Dy3Pd2Hg3 (P-62m)
functional: r2SCAN
formation energy from the elements: -0.77 eV/atom

Ba4Y3F17 (P1)
functional: r2SCAN
ρ: 5.27 g/cm^3
formation energy ΔE_cp relative to the most competing phases: -15 meV/atom
cohesive energy per atom: 5.85 eV/atom

rhombohedral thallium bismuth telluride (0001)/fergusonite neodymium niobate (22-1) junction
functional: r²SCAN+rVV10 with HSE06 band edges
remark: 4f levels left out
ΔE_v (TlBiTe2 relative to NdNbO4): 3.23 eV
ΔE_c (TlBiTe2 relative to NdNbO4): -1.76 eV

tetragonal tantalum arsenide (103)/fcc gold(100) interface, coincidence cell 3
functional: r²SCAN+rVV10
W_sep: 1.93 J/m²
shortest nearest-neighbor distance across the interface: 2.53 angstrom
work function difference (TaAs minus Au): -0.274 eV

tetragonal InGaAs2(100) [zincblende (110)]/trigonal BaMg2Sb2(0001) interface
functional: r²SCAN+rVV10
W_sep: 0.757 J/m²
shortest nearest-neighbor distance across the interface: 2.56 angstrom
interface dipole Δ: 0.803 eV

orthorhombic Sr3As4(010)/stannite silver zinc tin sulfide (001) interface
functional: r²SCAN+rVV10
W_sep: 0.836 J/m²
shortest nearest-neighbor distance across the interface: 2.45 angstrom
interface dipole Δ: -1.17 eV

hexagonal beryllium oxide (0001)B/rhombohedral alumina(01-12) interface, coincidence cell 2
functional: r²SCAN+rVV10
W_sep: 1.72 J/m²
shortest nearest-neighbor distance across the interface: 1.53 angstrom
interface dipole Δ: -1.00 eV

Fm-3m NdN(100) on I-42d CuGaS2(110)
functional: r²SCAN+rVV10
W_sep: 1.13 J/m²
shortest nearest-neighbor distance across the interface: 1.96 angstrom
interface dipole Δ: -2.60 eV

europium contact to SiGe(110)
functional: r²SCAN with HSE06 band edges
n-type barrier height: 0.653 eV
p-type barrier height: 0.382 eV

triclinic Te3SeO8(001)/cubic ErAuSn(110) junction
functional: r²SCAN+rVV10 with HSE06 band edges
remark: 4f levels left out
ΔE_v (Te3SeO8 relative to ErAuSn): -2.27 eV
ΔE_c (Te3SeO8 relative to ErAuSn): 1.62 eV

2D heterostructure molybdenum sulfide selenide/copper tungsten sulfide
functional: r²SCAN+rVV10
interlayer adhesion energy: 14.4 meV/Å^2
interlayer distance: 3.26 angstrom
interface dipole Δ: 0.0267 eV

tetragonal praseodymium oxytelluride (101)/cubic hafnium oxide (111) junction
functional: r²SCAN+rVV10 with HSE06 band edges
remark: 4f levels left out
ΔE_v (Pr2O2Te relative to HfO2): 4.37 eV
ΔE_c (Pr2O2Te relative to HfO2): 1.18 eV

P63/mmc CuS(0001) on P63/mmc BN(0001)
functional: r²SCAN+rVV10
shortest nearest-neighbor distance across the interface: 2.90 angstrom
interface dipole Δ: 0.503 eV

wurtz-stannite copper zinc silicon sulfide (010)/tetragonal zirconia(101) interface
functional: r²SCAN+rVV10
W_sep: 0.817 J/m²
shortest nearest-neighbor distance across the interface: 2.06 angstrom
interface dipole Δ: 0.295 eV

SrAl4O7 (C2/c)
functional: an optimally tuned hybrid (PBE-based, with a spin-orbit correction)
offset of the lowest direct gap above the band gap, calculated with the optimally tuned hybrid: 0.00 eV

cubic lead selenide (100)/tetragonal SrTiN2(001) interface
functional: r²SCAN+rVV10
W_sep: 0.611 J/m²
shortest nearest-neighbor distance across the interface: 2.40 angstrom
interface dipole Δ: 1.31 eV

orthorhombic Hf3AlN(001)/hexagonal zinc sulfide (10-10) [4H polytype] interface
functional: r²SCAN+rVV10
shortest nearest-neighbor distance across the interface: 2.12 angstrom
interface dipole Δ: -0.426 eV

a-Zr0.6Si0.4O2 in contact with gallium nitride
functional: dielectric-dependent PBE0
remark: a learned potential made the glass
calculated E_g of the dielectric: 6.73 eV

Hf4GaC2 (Cmcm), (023) face
functional: r2SCAN
surface formation energy: 2.15 J/m²

α-Pt2Si(100)/tetragonal potassium tetrafluoroaluminate (102) interface
functional: r²SCAN+rVV10
remark: this method failed a lab check: work of separation
W_sep: 0.273 J/m²

cubic nickel monoaluminide (110)/titanium dioxide (100) [P4_2/mnm] interface, coincidence cell 2
functional: r²SCAN+rVV10
shortest nearest-neighbor distance across the interface: 1.86 angstrom
interface dipole Δ: -0.563 eV

Ni(N) alloy at 600 K
functional: r2SCAN
free energy of solute segregation to grain boundaries: -0.723 eV
segregation energy at the most favourable site: -1.01 eV
volume increase per atom of solute in solid solution: 7.55 Å³

P63/mmc InGaO3(10-10) on Pbam Pb3O4(110)
functional: r²SCAN+rVV10 with HSE06 band edges
ΔE_v (InGaO3 relative to Pb3O4): -0.716 eV
ΔE_c (InGaO3 relative to Pb3O4): 0.839 eV

Fe8Co2Ga (C2/m)
functional: r2SCAN
V/N: 11.8 Å³ per atom